DD-PBE0 on HSE06 geometries predicts that S_C–S_C in cubic C (Fd3̄m) (charge -1, spin 1/2, about Cs symmetry, nucleus: C with 3 C at 1.52 to 1.55 Å and 1 S at 2.10 Å, 2.1 Å from the atom with the most spin) has a carbon-13 contact hyperfine coupling of 79.2 MHz, an axial component b of the carbon-13 hyperfine tensor (A∥ = a + 2b) of 12.5 MHz and an integrated spin magnetization in the atom's Voronoi volume of 0.106 electrons.
PBEsol on HSE06 geometries gives a Be_Si center in 4H-CSi (4H polytype, charge -1, spin 1/2, on the hexagonal site of Si, about Cs symmetry, nucleus: C with 4 Si at 1.88 to 1.90 Å, 2.95 Å from the atom with the most spin) a carbon-13 contact hyperfine coupling of 7.77 MHz, an axial component b of the carbon-13 hyperfine tensor (A∥ = a + 2b) of 4.34 MHz and an integrated spin magnetization in the atom's Voronoi volume of 0.040 electrons.